Calculated properties

HISS gives Mn substituting for Ru in Ba2MgRuO6 (Fm-3m) (1 in 4) (remark: not the ground state) a total spin moment per cell of 7 μB and a largest on-site spin moment of 2.855 μB.
DD-r2SCANH gives monoclinic CdZn4Te5 (#8) a theoretical largest gap near E_F of 2.173 eV and a theoretical occupied-unoccupied gap of 2.173 eV.
HSE06 hybrid DFT gives monoclinic Cu2HfP2 (#12) a density of states N(E) averaged over approximately E_F ± 0.4 eV of 0.087 states/eV per atom.
DFT (PBEsol) predicts that Tl2TaSBr5 (I4mm) has a mean atomic volume of 29 Å³ per atom.